Simulation summary

When a sheet of GeSe (on the lattice of GeS) is calculated with PBEsol (remark: doubtful: the gap is so narrow that the bands may be crossed or inverted), the computed Eg is 0.09 eV.

When Cu2 Ga1 O4 Sc1 in No. 164 is calculated with WC, the computed Eg is 1.01 eV.